Simulation summary

| crystal | system | functional | remark | log10 of the probability of reaction per impinging gas molecule at 300 °C, provided the layer does not block it |
|---|---|---|---|---|
| reaction MoCp(CO)2(NO)* → Mo(cyclo[CCHCHCHCH])(CO)2(NO)* + H* on Mo(110) precovered with 9.1 CO per nm² | 1.75 nm² cell | harmonic transition-state theory on rev-vdW-DF2 | this method missed its lab check on clean surfaces' barriers; the barrier may be too high, as the path starts above the reactants' lowest state; the layer rearranges into a higher form than its reference, and a lower one may exist; any barrier to entering the layer is left out; may be too fast, as any rise to the separated fragments isn't counted | 0.0 |
| adsorbed BH3 → adsorbed BH2 + adsorbed H on Ru(10-15) bearing 2.4 Me-amd ligands per nm² | 1.69 nm² cell, Me-amd: N,N'-dimethylacetamidinate | harmonic transition-state theory on r²SCAN+rVV10//rev-vdW-DF2 | the same calculation in rev-vdW-DF2 missed its lab check on clean surfaces' barriers; any barrier to entering the layer is left out | 0.0 |